Computed values

r²SCAN predicts that Cr2W2O9 in #15 has a gain of a spin spiral over the lowest collinear order of 0.0 meV per magnetic atom, a twist of the spin spiral of 0 ° per nm and an angle from collinear of the spiral's nearest spins that turn of 0.00 °. r2SCAN+U predicts that Na8ZnMn2O3F8 in #8 has a gain of a spin spiral over the lowest collinear order of 0.0 meV per magnetic atom, an angle from collinear of the spiral's nearest spins that turn of 0.00 ° and a twist of the spin spiral of 0 ° per nm. r2SCAN+U predicts that CaFe2(CO3)4 in #2 has a gain of a spin spiral over the lowest collinear order of 0.7 meV per magnetic atom, a twist of the spin spiral of 223 ° per nm, a period of the spin spiral of 16 Å and an angle from collinear of the spiral's nearest spins that turn of 74 °. r2SCAN+U gives MgW3O8 in C2/m a gain of a spin spiral over the lowest collinear order of 0.0 meV per magnetic atom, a twist of the spin spiral of 0 ° per nm, an angle from collinear of the spiral's nearest spins that turn of 0.00 ° and a share of a twist's cost that competing couplings take away of 70 %. r2SCAN+U gives Zn7Mo6O24 in #2 a gain of a spin spiral over the lowest collinear order of 0.0 meV per magnetic atom, an angle from collinear of the spiral's nearest spins that turn of 0.00 ° and a twist of the spin spiral of 0 ° per nm. r²SCAN predicts that MnPtGe in #62 has a gain of a spin spiral over the lowest collinear order of 0.0 meV per magnetic atom, a twist of the spin spiral of 0 ° per nm and an angle from collinear of the spiral's nearest spins that turn of 0.00 °. r2SCAN+U gives manganese(II) orthosilicate olivine a gain of a spin spiral over the lowest collinear order of 0.0 meV per magnetic atom, a twist of the spin spiral of 0 ° per nm and an angle from collinear of the spiral's nearest spins that turn of 0.00 °. r2SCAN+U predicts that MnFe3In4O12 in #187 has a gain of a spin spiral over the lowest collinear order of 10.4 meV per magnetic atom, a twist of the spin spiral of 715 ° per nm, a period of the spin spiral of 5 Å and an angle from collinear of the spiral's nearest spins that turn of 60 °. r²SCAN gives MnAl9Si2 in #164 a gain of a spin spiral over the lowest collinear order of 0.0 meV per magnetic atom, a twist of the spin spiral of 0 ° per nm and an angle from collinear of the spiral's nearest spins that turn of 0.00 °. r2SCAN+U predicts that Ca4NiO5 in Pmma has a gain of a spin spiral over the lowest collinear order of 0.7 meV per magnetic atom and an angle from collinear of the spiral's nearest spins that turn of 76 °. r2SCAN+U gives NaFe4In2SbO12 in #146 a gain of a spin spiral over the lowest collinear order of 0.0 meV per magnetic atom, an angle from collinear of the spiral's nearest spins that turn of 0.00 ° and a twist of the spin spiral of 0 ° per nm. r2SCAN+U gives Cu2MgO3 in #59 a gain of a spin spiral over the lowest collinear order of 0.0 meV per magnetic atom, a share of a twist's cost that competing couplings take away of 0.00 %, an angle from collinear of the spiral's nearest spins that turn of 0.00 ° and a twist of the spin spiral of 0 ° per nm. r2SCAN+U gives Cu5FeRh6O13 in #156 a gain of a spin spiral over the lowest collinear order of 20.9 meV per magnetic atom, a period of the spin spiral of 5 Å, an angle from collinear of the spiral's nearest spins that turn of 60 ° and a twist of the spin spiral of 767 ° per nm. r²SCAN gives KGd4H3Br8 in Pm a gain of a spin spiral over the lowest collinear order of 1.4 meV per magnetic atom and an angle from collinear of the spiral's nearest spins that turn of 82 °. r2SCAN+U predicts that Cu3TiO4 in C2/m has a gain of a spin spiral over the lowest collinear order of 0.0 meV per magnetic atom, a twist of the spin spiral of 0 ° per nm and an angle from collinear of the spiral's nearest spins that turn of 0.00 °. r2SCAN+U gives Fe2WO6 in #41 a gain of a spin spiral over the lowest collinear order of 10.2 meV per magnetic atom, a twist of the spin spiral of 181 ° per nm, a period of the spin spiral of 20 Å and an angle from collinear of the spiral's nearest spins that turn of 79 °. r²SCAN predicts that GdAG (Gd3Al5O12) in #164 has a gain of a spin spiral over the lowest collinear order of 0.7 meV per magnetic atom, a twist of the spin spiral of 713 ° per nm, a period of the spin spiral of 5 Å and an angle from collinear of the spiral's nearest spins that turn of 60 °. r²SCAN gives Mn4Rh2GaSi in #115 a gain of a spin spiral over the lowest collinear order of 4.1 meV per magnetic atom, a twist of the spin spiral of 153 ° per nm, a period of the spin spiral of 24 Å and an angle from collinear of the spiral's nearest spins that turn of 31 °. r2SCAN+U predicts that Mg7NiMn6O14 in R-3 has a gain of a spin spiral over the lowest collinear order of 1.4 meV per magnetic atom, a twist of the spin spiral of 321 ° per nm, a period of the spin spiral of 11 Å and an angle from collinear of the spiral's nearest spins that turn of 88 °. r²SCAN predicts that YCo3B2 in #191 has a gain of a spin spiral over the lowest collinear order of 0.0 meV per magnetic atom, a twist of the spin spiral of 0 ° per nm and an angle from collinear of the spiral's nearest spins that turn of 0.00 °. r2SCAN+U gives ZnCoO2 in #33 a gain of a spin spiral over the lowest collinear order of 0.0 meV per magnetic atom, a share of a twist's cost that competing couplings take away of 30 %, an angle from collinear of the spiral's nearest spins that turn of 0.00 ° and a twist of the spin spiral of 0 ° per nm. r2SCAN+U predicts that Na2Ni3Cl8 in #166 has a gain of a spin spiral over the lowest collinear order of 0.0 meV per magnetic atom, an angle from collinear of the spiral's nearest spins that turn of 0.00 ° and a twist of the spin spiral of 0 ° per nm. r²SCAN gives Mn3CoIr24 in R-3m a gain of a spin spiral over the lowest collinear order of 0.0 meV per magnetic atom, a twist of the spin spiral of 0 ° per nm and an angle from collinear of the spiral's nearest spins that turn of 0.00 °.